Computed values

With r²SCAN+rVV10+SOC, we obtain for Hg on the Al site (Hg(Al)) in orthorhombic AlCu₃Ni₄ (Pmm2, No. 25) (1 in 4) (remark: doubtful: it includes the strain energy of another functional's geometry) a ΔE_sub of 2.12 eV.

With DFT (PBEsol), we obtain for Zr on the W site (Zr(W)) in CrB-type WB (1 in 14) a ΔE_sub of -1.07 eV.